Hf$_4$RuRh$_3$ [I4/mmm] / PET-MAD-S 1.6 (machine-learned potential) / E$_{form}$: -0.9 eV per atom
MgCd$_3$Te$_4$ [Pm-3m] / PET-OMat-S (machine-learned potential) / E$_{form}$: -0.4 eV per atom
Ta2NbB4 [P1] / GGA-PBEsol / E$_{form}$: -0.8 eV per atom
Al$_2$Te$_5$ [I4/m] / HSE06 hybrid DFT / E$_{form}$: -0.4 eV per atom
MoSn$_4$S$_{10}$ [C2/m], 2D form, layer count 1 / SevenNet-0 (machine-learned potential) (remark: doubtful: it includes the strain energy of another functional's geometry) / E$_{form}$: -0.4 eV per atom
Ca2Cu2AsSb [P-6m2] / HSE06 hybrid DFT (remark: doubtful: it includes the strain energy of another functional's geometry) / E$_{form}$: -0.9 eV per atom
In$_4$GaP$_5$ [I-4] / r2SCAN meta-GGA / E$_{form}$: -0.4 eV per atom
Cr2Al3 [P4132] / HSE06 hybrid DFT (remark: doubtful: it includes the strain energy of another functional's geometry) / E$_{form}$: 0.3 eV per atom [observed: Cr0.4Al0.6 (alloy): formation enthalpy = -3.6 kcal/mol]
Zr2TaS6 [C2/m], sheet, 1 layer / r2SCAN meta-GGA (remark: doubtful: it includes the strain energy of another functional's geometry) / E$_{form}$: -1.6 eV per atom
Cd$_8$S$_4$SeTe$_3$ [Cm] / GGA-PBEsol / E$_{form}$: -0.5 eV per atom
Y$_2$Sc$_2$InN$_5$ [C2] / r2SCAN meta-GGA / E$_{form}$: -1.6 eV per atom
Cu$_4$Al$_2$InBS$_8$ [C2] / PBEsol+D3 / E$_{form}$: -0.7 eV per atom
TiIr5 [Cmmm] / PET-OMAD-S (machine-learned potential) / E$_{form}$: -0.4 eV per atom
TiCu$_5$Ag$_3$ [Imm2] / r2SCAN meta-GGA / E$_{form}$: 0.1 eV per atom
GaSiGe2C3N [Pm] / RPA@r2SCAN / E$_{form}$: -0.1 eV per atom
BaSrTl$_2$I$_6$ [R3] / GGA-PBEsol / E$_{form}$: -1.4 eV per atom
TbNiAl2 [Cmcm] / GGA-PBEsol / E$_{form}$: -0.6 eV per atom
V$_8$Ga$_2$PbSi [I4/mmm] / MS-PBEl / E$_{form}$: -0.1 eV per atom
ZrAuCu [I4mm] / r2SCAN meta-GGA / E$_{form}$: -0.4 eV per atom
scandium niobate [I4$_1$/a] / SevenNet-l3i5 (machine-learned potential) / E$_{form}$: -3.0 eV per atom
CaMgAuAl [C2/m] / r2SCAN meta-GGA / E$_{form}$: -0.6 eV per atom
Nb3Ta2N5 [Cm] / AM05 (remark: doubtful: it includes the strain energy of another functional's geometry) / E$_{form}$: -1.3 eV per atom
TiIrRh [P2/c] / r2SCAN meta-GGA / E$_{form}$: -0.8 eV per atom
wurtzite-derived Zn2SbN3 [Cmc21] / PET-OMAD-S (machine-learned potential) / E$_{form}$: 0.1 eV per atom
CaBiO2Cl [P21/m] / GGA-PBEsol / E$_{form}$: -2.1 eV per atom
GaAlBAs3 [Imm2] / GGA-PBEsol / E$_{form}$: -0.1 eV per atom
Ni3Sn-type La3Al [P63/mmc] / r2SCAN+SOC / E$_{form}$: -0.3 eV per atom
MgAg$_3$Ga$_3$ [R-3] / HSE06 hybrid DFT (remark: doubtful: it includes the strain energy of another functional's geometry) / E$_{form}$: 0.0 eV per atom
In$_3$Al$_2$N$_4$As [R3m] / GGA-PBEsol / E$_{form}$: -0.3 eV per atom
NiAg$_3$Cu$_2$Al$_8$ [Pm] / HSE06 hybrid DFT / E$_{form}$: -0.1 eV per atom
Ag$_2$Zn$_4$AlGaSe$_8$ [Amm2] / r2SCAN meta-GGA / E$_{form}$: -0.7 eV per atom
Ti$_4$Rh$_4$As$_3$P [P-43m] / GGA-PBEsol / E$_{form}$: -0.9 eV per atom